DFT results

MgZn3O4 in Pm | rSCAN (remark: doubtful: it includes the strain energy of another functional's geometry) | energy relative to the Pc order: 0.140 meV/atom